amorphous phase of InGaZnO$_{4}$ (270 K/ps quench), O atom (bonded to 2 In and 1 Ga; 3.30 Å from the defect) at interstitial H (charge +1; as a hydroxyl; nearest metals Zn at 2.5 Å, In at 2.8 Å, In at 2.8 Å, Ga at 3.0 Å and In at 3.1 Å); r2SCAN (remark: such values missed their lab check; a learned potential made the glass); ¹⁷O NMR quadrupolar coupling parameter C_Q 4.96 MHz; quadrupolar asymmetry parameter η$_{Q}$ 0.43